At the PBEsol level, Al2Ga4PAs5 (Pmm2) shows a longitudinal wave velocity of the polycrystalline aggregate of 5.336 km s⁻¹, an aggregate shear-wave velocity V_S of 3.070 km s⁻¹ and a Debye temperature Θ_D from the average sound velocity of 360.7 K.
According to PBEsol, Rb2BiSbO4 (C2) has a longitudinal wave velocity of the polycrystalline aggregate of 2.788 km s⁻¹, an aggregate shear-wave velocity V_S of 1.557 km s⁻¹ and a Debye temperature Θ_D from the average sound velocity of 187.7 K.
According to PET-OMAD-S (machine-learned potential), Zr3NbN4 (Pm-3m) has a longitudinal wave velocity of the polycrystalline aggregate of 7.448 km s⁻¹, an aggregate shear-wave velocity V_S of 4.078 km s⁻¹ and a Debye temperature Θ_D from the average sound velocity of 600.6 K.
According to PBEsol, TaWNi (Ima2) has a longitudinal wave velocity of the polycrystalline aggregate of 5.290 km s⁻¹, an aggregate shear-wave velocity V_S of 2.893 km s⁻¹ and a Debye temperature Θ_D from the average sound velocity of 393.8 K.